DFT results

When chalcopyrite lithium aluminum ditelluride is calculated with hybrid DFT (HSE06), the computed minimum direct band gap is 3.13 eV.